First-principles data

Task: estimate the HSE06 on r2SCAN geometries result for an O atom (neighbours In at 2.11 Å (which has 6 O), In at 2.13 Å (4 O), In at 2.26 Å (5 O); 2.68 Å from the defect) at an O vacancy (charge +1; the missing O was bonded to 3 In; nearest metals In at 2.1 Å, In at 2.1 Å, In at 2.1 Å, Ga at 3.5 Å and In at 3.8 Å) in amorphous In-Ga-Zn oxide (In:Ga:Zn = 3:1:1) (remark: not checked against measurements; a learned potential made the glass; this form is never the stable one in HSE06).
Answer: isotropic ¹⁷O hyperfine coupling -73.0 MHz, principal ¹⁷O hyperfine value (smallest in size) -59.0 MHz, principal ¹⁷O hyperfine value (middle in size) -60.0 MHz and principal ¹⁷O hyperfine value (largest in size) -102 MHz

Q: What does DFT-r2SCAN give for an O atom (neighbours Ga at 1.86 Å (which has 3 O), In at 2.18 Å (5 O), In at 2.19 Å (5 O); 3.08 Å from the defect) at an O vacancy (charge +1; the missing O was bonded to 1 In, 1 Ga and 1 Zn; nearest metals Ga at 1.7 Å, Zn at 2.1 Å, In at 2.4 Å, Zn at 3.0 Å and Ga at 3.5 Å) in amorphous InGaZnO$_4$ (remark: not checked against measurements; a learned potential made the glass; this form is never the stable one in HSE06)?
A: The isotropic ¹⁷O hyperfine coupling is -55.8 MHz, the principal ¹⁷O hyperfine value (smallest in size) is -44.6 MHz, the principal ¹⁷O hyperfine value (middle in size) is -44.8 MHz and the principal ¹⁷O hyperfine value (largest in size) is -77.9 MHz.

Task: estimate the DFT-r2SCAN result for an O atom (neighbours Ga at 1.82 Å (which has 3 O), Zn at 1.88 Å (4 O), Zn at 2.06 Å (4 O); 3.15 Å from the defect) at an O vacancy (charge +1; the missing O was bonded to 1 In, 2 Ga and 1 Zn; nearest metals Ga at 1.9 Å, Zn at 2.0 Å, In at 2.3 Å, Ga at 2.5 Å and Ga at 3.1 Å) in amorphous In-Ga-Zn-O (In:Ga:Zn = 1:2:1) (remark: not checked against measurements; a learned potential made the glass; this form is never the stable one in HSE06).
Answer: isotropic ¹⁷O hyperfine coupling -26.7 MHz, principal ¹⁷O hyperfine value (smallest in size) -14.2 MHz, principal ¹⁷O hyperfine value (middle in size) -14.5 MHz and principal ¹⁷O hyperfine value (largest in size) -51.5 MHz

Q: What does LAK on r2SCAN geometries give for an O atom (neighbours Zn at 1.88 Å (which has 3 O), Zn at 2.01 Å (5 O), Zn at 2.12 Å (4 O), In at 2.16 Å (5 O); 2.63 Å from the defect) at interstitial H (charge 0; as H on metal; nearest metals Zn at 1.7 Å, In at 2.2 Å, Zn at 2.3 Å, Zn at 2.7 Å and In at 3.2 Å) in amorphous In-Zn oxide (In:Zn = 1:2) (remark: a learned potential made the glass; the structure isn't a minimum in HSE06; this form is never the stable one in HSE06)?
A: The isotropic ¹⁷O hyperfine coupling is -19.8 MHz, the principal ¹⁷O hyperfine value (smallest in size) is -0.2 MHz, the principal ¹⁷O hyperfine value (middle in size) is 0.2 MHz and the principal ¹⁷O hyperfine value (largest in size) is -59.5 MHz.

Q: What does LAK on r2SCAN geometries give for an O atom (neighbours Ga at 1.93 Å (which has 4 O), Ga at 1.98 Å (5 O), In at 2.26 Å (5 O), In at 2.39 Å (4 O); 4.22 Å from the defect) at an O vacancy holding one H (charge 0; as H on metal; the missing O was bonded to 2 In and 1 Ga; nearest metals Ga at 1.8 Å, In at 2.3 Å, In at 2.6 Å, In at 3.7 Å and In at 3.7 Å) in amorphous In-Ga oxide (In:Ga = 1:1) (remark: not checked against measurements; a learned potential made the glass; it may ionize in a larger cell; this form is never the stable one in HSE06)?
A: The isotropic ¹⁷O hyperfine coupling is -101 MHz, the principal ¹⁷O hyperfine value (smallest in size) is -92.0 MHz, the principal ¹⁷O hyperfine value (middle in size) is -92.0 MHz and the principal ¹⁷O hyperfine value (largest in size) is -120 MHz.

Q: What does LAK on r2SCAN geometries give for an O atom (neighbours Ga at 1.89 Å (which has 4 O), Ga at 1.94 Å (4 O), Zn at 2.01 Å (4 O); 2.6 Å from the defect) at an O vacancy holding one H (charge 0; as H on metal; the missing O was bonded to 3 Ga; nearest metals Ga at 1.6 Å, Ga at 1.7 Å, Ga at 1.9 Å, Zn at 3.2 Å and Ga at 3.3 Å) in a-Ga-Zn-O (cation ratio Ga:Zn = 5:1) (remark: not checked against measurements; a learned potential made the glass; this form is never the stable one in HSE06)?
A: The isotropic ¹⁷O hyperfine coupling is -193 MHz, the principal ¹⁷O hyperfine value (smallest in size) is -177 MHz, the principal ¹⁷O hyperfine value (middle in size) is -177 MHz and the principal ¹⁷O hyperfine value (largest in size) is -225 MHz.

Q: What does LAK on r2SCAN geometries give for an O atom (neighbours Ga at 1.89 Å (which has 4 O), Ga at 1.90 Å (3 O), Zn at 2.22 Å (4 O), Zn at 2.32 Å (5 O); 2.78 Å from the defect) at an O vacancy (charge +1; the missing O was bonded to 2 Ga and 1 Zn; nearest metals Ga at 1.8 Å, Zn at 2.2 Å, Ga at 2.3 Å, Zn at 3.1 Å and Ga at 3.1 Å) in amorphous In-Ga-Zn-O (In:Ga:Zn = 1:3:6) (remark: not checked against measurements; a learned potential made the glass; it may ionize in a larger cell; this form is never the stable one in HSE06)?
A: The isotropic ¹⁷O hyperfine coupling is -84.0 MHz, the principal ¹⁷O hyperfine value (smallest in size) is -72.0 MHz, the principal ¹⁷O hyperfine value (middle in size) is -72.0 MHz and the principal ¹⁷O hyperfine value (largest in size) is -109 MHz.

Task: estimate the DFT-r2SCAN result for an O atom (neighbours Ga at 1.80 Å (which has 3 O), Zn at 1.98 Å (4 O), In at 2.13 Å (6 O); 2.23 Å from the defect) at an O vacancy (charge +1; the missing O was bonded to 2 In and 1 Ga; nearest metals Ga at 1.7 Å, In at 2.2 Å, In at 2.4 Å, Ga at 3.2 Å and Zn at 3.4 Å) in amorphous In-Ga-Zn-O (In:Ga:Zn = 3:1:2) (remark: not checked against measurements; a learned potential made the glass; it may ionize in a larger cell; this form is never the stable one in HSE06).
Answer: isotropic ¹⁷O hyperfine coupling -39.2 MHz, principal ¹⁷O hyperfine value (smallest in size) -28.2 MHz, principal ¹⁷O hyperfine value (middle in size) -28.3 MHz and principal ¹⁷O hyperfine value (largest in size) -61.1 MHz

Task: estimate the DFT-r2SCAN result for an O atom (neighbours Zn at 1.92 Å (which has 3 O), Zn at 1.93 Å (3 O), Zn at 1.93 Å (4 O), Zn at 2.28 Å (4 O); 3.29 Å from the defect) at an O vacancy (charge +1; the missing O was bonded to 4 Zn; nearest metals Zn at 1.8 Å, Zn at 2.3 Å, Zn at 2.5 Å, Zn at 2.7 Å and Zn at 3.1 Å) in amorphous Ga-Zn oxide (Ga:Zn = 1:5) (remark: not checked against measurements; a learned potential made the glass; it may ionize in a larger cell; this form is never the stable one in HSE06).
Answer: isotropic ¹⁷O hyperfine coupling -36.6 MHz, principal ¹⁷O hyperfine value (smallest in size) -30.4 MHz, principal ¹⁷O hyperfine value (middle in size) -30.5 MHz and principal ¹⁷O hyperfine value (largest in size) -48.9 MHz

Q: What does HSE06 on r2SCAN geometries give for an O atom (neighbours Ga at 1.85 Å (which has 4 O), Ga at 1.87 Å (5 O), Ga at 2.20 Å (5 O); 2.36 Å from the defect) at interstitial H (charge 0; as H on metal; nearest metals Zn at 2.0 Å, Ga at 2.1 Å, Ga at 2.6 Å, Ga at 2.9 Å and Ga at 3.2 Å) in amorphous In-Ga-Zn-O (In:Ga:Zn = 1:4:1) (remark: a learned potential made the glass; this form is never the stable one in HSE06)?
A: The isotropic ¹⁷O hyperfine coupling is -16.2 MHz, the principal ¹⁷O hyperfine value (smallest in size) is -6.3 MHz, the principal ¹⁷O hyperfine value (middle in size) is -6.5 MHz and the principal ¹⁷O hyperfine value (largest in size) is -35.8 MHz.

Q: What does DFT-r2SCAN give for an O atom (neighbours Zn at 1.95 Å (which has 3 O), Zn at 2.15 Å (4 O), In at 2.18 Å (6 O), Zn at 2.20 Å (4 O); 2.6 Å from the defect) at an O vacancy holding one H (charge 0; as H on metal; the missing O was bonded to 2 In and 2 Zn; nearest metals Zn at 1.9 Å, Zn at 2.1 Å, In at 2.1 Å, In at 2.3 Å and In at 3.7 Å) in amorphous In-Ga-Zn-O (In:Ga:Zn = 5:1:6) (remark: not checked against measurements; a learned potential made the glass; this form is never the stable one in HSE06)?
A: The isotropic ¹⁷O hyperfine coupling is -27.5 MHz, the principal ¹⁷O hyperfine value (smallest in size) is -13.5 MHz, the principal ¹⁷O hyperfine value (middle in size) is -13.7 MHz and the principal ¹⁷O hyperfine value (largest in size) is -55.3 MHz.

Task: estimate the LAK on r2SCAN geometries result for an O atom (neighbours Ga at 1.84 Å (which has 4 O), Zn at 1.90 Å (3 O), Zn at 1.93 Å (4 O); 2.9 Å from the defect) at an O vacancy (charge +1; the missing O was bonded to 1 Ga and 2 Zn; nearest metals Ga at 1.6 Å, Zn at 1.9 Å, Zn at 1.9 Å, Zn at 3.4 Å and Zn at 3.5 Å) in amorphous Ga-Zn oxide (Ga:Zn = 1:1) (remark: not checked against measurements; a learned potential made the glass; this form is never the stable one in HSE06).
Answer: isotropic ¹⁷O hyperfine coupling -51.2 MHz, principal ¹⁷O hyperfine value (smallest in size) -45.1 MHz, principal ¹⁷O hyperfine value (middle in size) -45.2 MHz and principal ¹⁷O hyperfine value (largest in size) -63.2 MHz

Q: What does DFT-r2SCAN give for an O atom (neighbours Ga at 1.82 Å (which has 4 O), Ga at 1.88 Å (4 O), Ga at 1.98 Å (5 O); 2.35 Å from the defect) at interstitial H (charge 0; as unbonded H; nearest metals Ga at 2.4 Å, Ga at 2.7 Å, Ga at 2.8 Å, Ga at 2.9 Å and Ga at 3.0 Å) in amorphous Ga$_2$O$_3$ (remark: a learned potential made the glass; this form is never the stable one in HSE06)?
A: The isotropic ¹⁷O hyperfine coupling is -42.0 MHz, the principal ¹⁷O hyperfine value (smallest in size) is -31.9 MHz, the principal ¹⁷O hyperfine value (middle in size) is -32.6 MHz and the principal ¹⁷O hyperfine value (largest in size) is -61.6 MHz.

Task: estimate the LAK on r2SCAN geometries result for an O atom (neighbours Ga at 1.80 Å (which has 3 O), Zn at 1.94 Å (4 O), Zn at 1.96 Å (4 O); 3.21 Å from the defect) at an O vacancy (charge +1; the missing O was bonded to 1 In, 1 Ga and 2 Zn; nearest metals Zn at 1.8 Å, Ga at 1.9 Å, In at 2.2 Å, Zn at 2.4 Å and In at 3.4 Å) in amorphous In-Ga-Zn-O (In:Ga:Zn = 1:1:2) (remark: not checked against measurements; a learned potential made the glass; it may ionize in a larger cell; this form is never the stable one in HSE06).
Answer: isotropic ¹⁷O hyperfine coupling -30.1 MHz, principal ¹⁷O hyperfine value (smallest in size) -17.0 MHz, principal ¹⁷O hyperfine value (middle in size) -17.4 MHz and principal ¹⁷O hyperfine value (largest in size) -55.8 MHz

Task: estimate the DFT-r2SCAN result for an O atom (neighbours Ga at 1.83 Å (which has 3 O), Ga at 1.86 Å (4 O), Zn at 2.07 Å (4 O); 2.69 Å from the defect) at an O vacancy (charge +1; the missing O was bonded to 3 Ga; nearest metals Ga at 1.6 Å, Ga at 1.9 Å, Ga at 2.2 Å, Zn at 3.4 Å and Ga at 3.5 Å) in a-Ga-Zn-O (cation ratio Ga:Zn = 2:1) (remark: not checked against measurements; a learned potential made the glass; this form is never the stable one in HSE06).
Answer: isotropic ¹⁷O hyperfine coupling -43.1 MHz, principal ¹⁷O hyperfine value (smallest in size) -27.3 MHz, principal ¹⁷O hyperfine value (middle in size) -28.0 MHz and principal ¹⁷O hyperfine value (largest in size) -74.1 MHz

Q: What does HSE06 on r2SCAN geometries give for an O atom (neighbours Ga at 1.80 Å (which has 3 O), Ga at 1.91 Å (5 O), In at 2.28 Å (6 O); 2.0 Å from the defect) at an O vacancy (charge +1; the missing O was bonded to 3 Ga; nearest metals Ga at 1.7 Å, Ga at 1.9 Å, Ga at 2.2 Å, Ga at 3.4 Å and Ga at 3.5 Å) in a-In-Ga-O (cation ratio In:Ga = 1:5) (remark: not checked against measurements; a learned potential made the glass; this form is never the stable one in HSE06)?
A: The isotropic ¹⁷O hyperfine coupling is -37.0 MHz, the principal ¹⁷O hyperfine value (smallest in size) is -23.5 MHz, the principal ¹⁷O hyperfine value (middle in size) is -24.3 MHz and the principal ¹⁷O hyperfine value (largest in size) is -63.2 MHz.

Task: estimate the DFT-r2SCAN result for an O atom (neighbours Ga at 1.87 Å (which has 4 O), Zn at 1.89 Å (4 O), Zn at 1.96 Å (3 O); 2.84 Å from the defect) at an O vacancy (charge +1; the missing O was bonded to 1 In and 2 Zn; nearest metals Zn at 1.8 Å, In at 1.9 Å, Zn at 1.9 Å, Zn at 2.9 Å and In at 3.0 Å) in amorphous In-Ga-Zn-O (In:Ga:Zn = 1:1:4) (remark: not checked against measurements; a learned potential made the glass; this form is never the stable one in HSE06).
Answer: isotropic ¹⁷O hyperfine coupling -26.7 MHz, principal ¹⁷O hyperfine value (smallest in size) -14.6 MHz, principal ¹⁷O hyperfine value (middle in size) -14.6 MHz and principal ¹⁷O hyperfine value (largest in size) -51.0 MHz

Task: estimate the HSE06 on r2SCAN geometries result for an O atom (neighbours Ga at 1.84 Å (which has 5 O), Ga at 1.90 Å (4 O), In at 2.23 Å (3 O); 3.61 Å from the defect) at an O vacancy holding one H (charge 0; as H on metal; the missing O was bonded to 1 In and 3 Ga; nearest metals Ga at 2.1 Å, In at 2.1 Å, Ga at 2.3 Å, Ga at 2.4 Å and Ga at 3.3 Å) in a-In-Ga-O (cation ratio In:Ga = 1:2) (remark: not checked against measurements; a learned potential made the glass; this form is never the stable one in HSE06).
Answer: isotropic ¹⁷O hyperfine coupling -71.4 MHz, principal ¹⁷O hyperfine value (smallest in size) -62.9 MHz, principal ¹⁷O hyperfine value (middle in size) -63.2 MHz and principal ¹⁷O hyperfine value (largest in size) -88.1 MHz

Q: What does LAK on r2SCAN geometries give for an O atom (neighbours Zn at 1.94 Å (which has 4 O), Zn at 2.14 Å (5 O), In at 2.16 Å (6 O), In at 2.17 Å (4 O); 3.04 Å from the defect) at an O vacancy (charge +1; the missing O was bonded to 4 In; nearest metals In at 1.9 Å, In at 2.1 Å, In at 2.4 Å, In at 2.9 Å and In at 3.7 Å) in amorphous In-Zn oxide (In:Zn = 5:1) (remark: not checked against measurements; a learned potential made the glass; it may ionize in a larger cell; this form is never the stable one in HSE06)?
A: The isotropic ¹⁷O hyperfine coupling is -47.2 MHz, the principal ¹⁷O hyperfine value (smallest in size) is -36.8 MHz, the principal ¹⁷O hyperfine value (middle in size) is -36.9 MHz and the principal ¹⁷O hyperfine value (largest in size) is -67.8 MHz.

Q: What does HSE06 on r2SCAN geometries give for an O atom (neighbours Zn at 1.87 Å (which has 3 O), Zn at 1.93 Å (3 O), Zn at 2.00 Å (4 O); 3.11 Å from the defect) at an O vacancy (charge +1; the missing O was bonded to 4 Zn; nearest metals Zn at 1.9 Å, Zn at 1.9 Å, Zn at 2.0 Å, Zn at 2.1 Å and Zn at 3.5 Å) in a-In-Zn-O (cation ratio In:Zn = 1:5) (remark: not checked against measurements; a learned potential made the glass; it may ionize in a larger cell; this form is never the stable one in HSE06)?
A: The isotropic ¹⁷O hyperfine coupling is -60.2 MHz, the principal ¹⁷O hyperfine value (smallest in size) is -49.0 MHz, the principal ¹⁷O hyperfine value (middle in size) is -49.8 MHz and the principal ¹⁷O hyperfine value (largest in size) is -81.7 MHz.

Q: What does LAK on r2SCAN geometries give for an O atom (neighbours Zn at 1.94 Å (which has 4 O), Zn at 1.96 Å (3 O), In at 2.20 Å (5 O), Zn at 2.21 Å (5 O); 2.81 Å from the defect) at an O vacancy (charge +1; the missing O was bonded to 1 In and 3 Zn; nearest metals Zn at 1.9 Å, Zn at 2.0 Å, Zn at 2.1 Å, In at 2.2 Å and Zn at 3.1 Å) in a-In-Zn-O (cation ratio In:Zn = 1:3) (remark: not checked against measurements; a learned potential made the glass; it may ionize in a larger cell; this form is never the stable one in HSE06)?
A: The isotropic ¹⁷O hyperfine coupling is -48.5 MHz, the principal ¹⁷O hyperfine value (smallest in size) is -38.4 MHz, the principal ¹⁷O hyperfine value (middle in size) is -38.5 MHz and the principal ¹⁷O hyperfine value (largest in size) is -68.5 MHz.